First-principles data

When gaseous BCl2(NH3) (name: amminedichloroboron) is calculated with binary-encounter-Bethe (BEB) theory on Hartree-Fock orbitals with an ωB97M-V threshold (remark: not checked against measurements), the total ionisation cross section σ_ion for 8 eV electrons is 0.259 Å², the total ionisation cross section σ_ion for 10 eV electrons is 0.630 Å², the total ionisation cross section σ_ion for 12 eV electrons is 1.02 Å², the total ionisation cross section σ_ion for 15 eV electrons is 2.52 Å², the total ionisation cross section σ_ion for 20 eV electrons is 5.07 Å² and the total ionisation cross section σ_ion for 30 eV electrons is 8.57 Å².
We ran r2SCAN+rVV10 on the reaction [C6H6N]* + Ru(PhEt)(Et-chd) → [C6H6N]Ru(PhEt)* + Et-chd (Ru(PhEt)(Et-chd) = (1-ethyl-1,4-cyclohexadiene)(ethylbenzene)ruthenium) at a full inhibitor layer of aniline (bound by aniline → C6H6N* + ½ H2; 4.5 per nm²), less one molecule per cell, on clean TiN (100) facet (1.78 nm² periodic slab model) (remark: not checked against measurements; from a constrained structure, not a true saddle) and found that its TS energy relative to separated reactants is 1.48 eV.
When the Zr–vacancy complex (Zr_{Si}–Va_{Si}) in low quartz (SiO2) (charge 0, atom: O with 2 O at 1.44 to 1.48 Å and 1 Zr at 2.47 Å, part of the defect) is calculated with HSE06 ΔSCF on r2SCAN geometries (remark: such values missed their lab check), the O 1s BE shift vs. pristine crystal is 4.19 eV.
When cleavage of hydrogen from surface-bound SiH2CH2CHCH2, with SiHCH2CHCH2 and H both staying adsorbed, on NiSi2(111) terminated by silicon is calculated with optB88-vdW//rev-vdW-DF2 (remark: not checked against measurements), the energy of reaction with all species adsorbed separately is -0.12 eV.
We ran r2SCAN-D4//ωB97X-D3(BJ) on the reactant complex of the gas-phase abstraction Ni(acac)2 + CH3 → Ni(CH3C(O)CHC(CH2)O)(acac) + CH4 (quartet; acac: acetylacetonate) (remark: not checked against measurements; a ground state's spin is unsure) and found that its enthalpy relative to the separated reactants at 298 K is -8.0 kJ mol⁻¹.
We ran r2SCAN+rVV10 on the reaction SiMe3(NMe2) → SiMe3* + NMe2* (SiMe3(NMe2) = (dimethylamino)trimethylsilane) on amorphous Al2O3 surface with an OH density of 7.2 nm⁻² (1.11 nm² periodic slab model) (remark: one patch of a glass that a learned potential made; the slab has a lower form) and found that its partial charge of the reacting O atom at the transition state from Bader analysis is -1.57 e, its partial charge of the reacting Al atom at the transition state from Bader analysis is 2.58 e, its partial charge of the reacting Si atom at the transition state from Bader analysis is 2.95 e and its partial charge of the reacting N atom at the transition state from Bader analysis is -1.39 e.
When intact adsorbed AlMe2Cl on Mo(110) surface with a 1/2 ML (2×1) oxygen overlayer in threefold sites (coverage = 0.89/nm2) is calculated with r2SCAN on r2SCAN+rVV10 geometries (remark: at best metastable, as a reacted form is lower), the work function (WF) of the surface with the adsorbed species is 4.92 eV.
When the elementary step SiH4* → SiH3* + H* at the Ni/Si-terminated (111) surface of NiSi is calculated with rev-vdW-DF2 (remark: not checked against measurements), the energy of reaction with all species adsorbed separately is -1.21 eV.
When B substituting for In (B_{In}) in ZnInGaO4 in R3m is calculated with DFT-HSE06 (remark: the carriers may be the host's own; a charge may not be stable; the host's gap may be too narrow), the transition level ε(2+/0) measured from the VBM is 0.83 eV and the transition level ε(2+/0) measured down from the CBM is 2.21 eV.
We ran RPBE on r2SCAN+rVV10 geometries on a shorted capacitor of polar (Pca21) Hf0.5Zr0.5O2 (001) between Mo(110) electrodes (8 cation planes thick, ordered alloy, bcc Mo strained to fit the film, abrupt single-domain model, polarization counted from cubic fluorite, with 1/6 O removed for each outermost cation at its top interface, polarized away from the top interface) (remark: not checked against measurements; includes any change in the interface's reconstruction) and found that its relative formation energy ΔEf (stoichiometric interface as zero, O2 reservoir at 0 K, uncorrected) is 3.61 eV per O removed.
We ran transition-state theory on r2SCAN+rVV10 on the reaction Hf(NMe2)4 → Hf(NMe2)3* + NMe2* (Hf(NMe2)4 = tetrakis(dimethylamido)hafnium) at a full inhibitor layer of trimethylamine (bound by NMe3 → C3H8N* + ½ H2; 3.4 per nm²) on W(110) (clean surface) (surface cell area 1.48 nm², p = 10 Pa) (remark: not checked against measurements; no saddle was found; the inhibitors move aside, over an unknown barrier; the product can fall back, so it assumes a further step that takes 1 s; the products lie above the transition state; with estimated vibrations) and found that its lg(r_net / s⁻¹) per site, competing pathways excluded, T = 150 °C is -43.2, its lg(r_net / s⁻¹) per site, competing pathways excluded, T = 250 °C is -38.7 and its lg(r_net / s⁻¹) per site, competing pathways excluded, T = 350 °C is -35.7.
We ran r2SCAN + T-matrix and Boltzmann transport on O on Ge's site in diamond-cubic Ge in Fd-3m (neutral, O relaxed off the site, 1e20 defects/cm³) (remark: this method missed its lab check; rough, as an atom is too loosely held to be harmonic; sensitive to a small gap between the defect's levels) and found that its κph at T = 200 K is 29.5 W/mK, its κph at T = 400 K is 19.0 W/mK and its κph at T = 600 K is 14.4 W/mK.
We ran ωB97X-D3(BJ) on the gas-phase silylation Ru(Me-amd)2(CO)2 + SiH4 → Ru(Me-amd)(SiH3)(CO)2 + HMe-amd (HMe-amd: N,N'-dimethylacetamidine, Me-amd: N,N'-dimethylacetamidinate) and found that its first reactant's reacting Ru–N bond length is 2.09 Å, its Ru-N Mayer BO (reacting bond, reactant 1) is 1.02, its q_Hirshfeld(Ru) in the first reactant is 0.42 e, its length of the hydrogen–silicon bond that reacts in the second reactant is 1.48 Å and its MBO of the reacting H–Si bond in reactant 2 is 0.96.
When Σ3 (112)[1-10] symmetric tilt grain boundary in fcc Ag is calculated with DFT-r2SCAN (remark: not checked against measurements), the work of cohesion of the perfect crystal across the grain-boundary planes is 2.08 J/m².
When an O atom (bonded to 1 In and 3 Zn; 3.32 Å from the defect) at interstitial H (charge +1; as a hydroxyl; nearest metals Zn at 2.2 Å, Zn at 2.3 Å, In at 2.4 Å, Zn at 2.8 Å and In at 2.9 Å) in amorphous In-Zn-O with In:Zn = 1:1 is calculated with HSE06 on r2SCAN geometries (remark: such values missed their lab check; a learned potential made the glass), the ¹⁷O QCC (C_Q) is -1.79 MHz.
We ran harmonic transition-state theory on rev-vdW-DF2 on the reaction Si2H6* → 2 SiH3* on Si-terminated ZrSi2(021) (axes c < a < b) (remark: this method missed its lab check on barriers; a pose with a barely broken bond is lower; DFT didn't follow the whole path) and found that its log10 of the forward rate constant in s⁻¹ at 200 °C is 11.3, its log10 of the forward rate constant in s⁻¹ at 300 °C is 11.5 and its log10 of the forward rate constant in s⁻¹ at 400 °C is 11.7.
When the reaction Cl* + H* → HCl(g) (recombinative desorption) at neighbouring atoms of two dimers in one row (Si-Cl and Si-H) on otherwise clean 2×1-reconstructed Si(001) with the first atom's dimer partner replaced by one Sn atom (2.36 nm² simulation cell) is calculated with RPBE//r2SCAN+rVV10 (remark: r2SCAN+rVV10 missed its lab check on barriers; no saddle was found), the activation energy barrier (Ea) is 2.12 eV.
We ran HISS + one-dimensional multiphonon theory with HSE06 coupling on the Ca–vacancy complex (Ca_{Ga}–Va_{N}) in hexagonal GaN (net magnetization 0 μB (q = +2), 1 μB (q = +1)) (remark: from an extrapolated curve; other routes probably dominate; such values missed their lab check badly, and real capture can be far faster) and found that its electron capture cross section by direct multiphonon emission at room temperature for the defect in charge state +2 is 5.7e-22 cm².
When the gas-phase dissociation Si(tBu)Cl2 → SiCl2 + tBu is calculated with ωB97M-V//ωB97X-D3(BJ) (remark: not checked against measurements), the bond dissociation energy (BDE) at 0 K is 1.55 eV.
We ran r2SCAN-D4//ωB97X-D3(BJ) on the gas-phase dissociation SiH2(thf) → SiH2 + THF (thf: tetrahydrofuran) (remark: not checked against measurements) and found that its bond dissociation energy (BDE) at 0 K is 1.03 eV.
When interstitial H (H_{i}) in rutile TiO2 (best-case growth conditions for incorporation, μ_H = -0.71 eV with the elemental standard state as zero) is calculated with r2SCAN with HSE06 band edges + a polaron self-interaction correction (remark: not checked against measurements), the defect formation energy at the valence band maximum (q = 0) is 1.26 eV.
We ran r2SCAN+rVV10 on polar orthorhombic (Pca21) ZrO2 with Ga on 6.25% of the cation sites and Nb on 6.25% of the cation sites (no applied stress, one quasirandom Zr28Ga2Nb2O64 supercell, single-domain homogeneous reversal, Pbcm-mediated, O crossing from one side of the cation planes to the other) and found that its mean anion–cation relative displacement is 0.754 Å and its mean effective charge of an anion over its switching displacement is -2.02 e.
We ran r2SCAN-D4//ωB97X-D3(BJ) on the ionizing electron–TaCl4(O2CH) collision in the gas phase that yields the TaCl4 cation, a neutral O2CH fragment and 2 free electrons (remark: not checked against measurements) and found that its thermodynamic threshold (T = 0 K) is 11.11 eV.
We ran rev-vdW-DF2 on the reaction Ru(EtCp)(dmpd)* → Ru(EtCp)* + dmpd* on Ru(10-11) (dmpd: 2,4-dimethylpentadienyl) (remark: this method puts whole depositions too far uphill) and found that its energy of reaction with all species adsorbed separately is -3.43 eV.
We ran optB88-vdW//rev-vdW-DF2 on the elementary step SiCl3N(CH3)2* + * → SiCl2N(CH3)2* + Cl* on C54-TiSi2(111) with Si termination (remark: the same calculation in rev-vdW-DF2 missed its lab check) and found that its Ea from the adsorbed reactant is 0.88 eV and its saddle-point energy with respect to the gaseous reactant is 0.09 eV.
When an O atom (bonded to 1 In and 2 Ga; 3.94 Å from the defect) at an O vacancy (charge +2; the missing O was bonded to 2 In and 2 Zn; nearest metals In at 2.0 Å, Zn at 2.4 Å, In at 2.7 Å, Zn at 2.8 Å and In at 3.4 Å) in non-crystalline In–Ga–Zn oxide with [In]:[Ga]:[Zn] = 4:1:1 is calculated with DFT-r2SCAN (remark: not checked against measurements; a learned potential made the glass; includes a lasting rearrangement of the glass; without the cell's charged background, about 0.2 eV higher per unit of positive charge; with the core hole its sign may differ), the initial-state ΔBE(O 1s) vs. the O mean in the defect-free film is -0.24 eV and the initial-state O 1s core-level binding energy shift relative to the same atom in the defect-free structure is -0.13 eV.
When an ordered monolayer of the phosphonic acid C6H6F9O3P (R-PO(OH)2 → RPO3H* + H*, R = 1H,1H,2H,2H-perfluorohexyl, H* on a surface anion) on clean (-111) surface of monoclinic HfO2 (1-molecule cell, 2.29 molecules/nm²) is calculated with optB88-vdW on rev-vdW-DF2 geometries (remark: this kind of calculation missed its lab check; such changes were mostly too negative; protons moved, so the layer isn't quite the equation's product), the work function change upon coating (vacuum level shift, no band bending) is 0.01 eV.
When the step running along the [010] direction on the (100) facet of Rh in Fm-3m (obtained from the unreconstructed stepped (501) surface with single-layer steps and 9.4 Å terraces) is calculated with r2SCAN+rVV10 on rescaled PBEsol geometries (remark: this method missed its lab check), the ledge formation energy per edge repeat unit is 448 meV and the step energy per unit length is 118.1 meV/Å.
We ran DFT-PBEsol on magnesium-doped tetragonal ZrO2 (space group P42/nmc) with Mg on 6.25% of its cation sites and compensating vacancies on 3.12% of its O sites (Zr30Mg2O62 SQS supercell, one configuration, matched to the polar phase's (111) plane at -2% biaxial strain, own lowest-energy orientation) (remark: not checked against measurements) and found that its shortest axis of the pseudocubic unit cell is 5.061 Å, its pseudocubic lattice parameter bpc, with apc ≤ bpc ≤ cpc is 5.070 Å and its longest pseudocubic lattice constant is 5.127 Å.
We ran RPBE on the C interstitial at the 61.9° Σ17 (1 -5 5)/(-7 -1 1) asymmetric GB of CaF2-type CoSi2 (site ranked 14 of 107 by stability with a machine-learned interatomic potential (1 = most stable), 0.99 solute atoms/nm²) (remark: not checked against measurements) and found that its E_seg (vs. most stable site in bulk CoSi2, negative = bound) is -0.31 eV.
When an O vacancy with added NH near the interface of amorphous SiO2 on amorphous InGaZnO4 (model 2) (0.5 Å into the amorphous InGaZnO4 from interface 2) is calculated with DFT-HSE06 (remark: one site in one model; a metastable level; the passivant doesn't stay bonded at the defect; this method missed its lab check), the ε(+2/+1) − E_VBM, a-InGaZnO4 is 1.35 eV.
When alpha-MoSi2 in I4/mmm (r2SCAN structure) is calculated with DFT-HSE06, the ⟨vF⟩ is 6.83 ×10⁵ m/s.